Q: What does r2SCAN+rVV10 give for Li₂W₄O₈I₃Br₇ in P1̄?
A: The bulk modulus B is 21 GPa.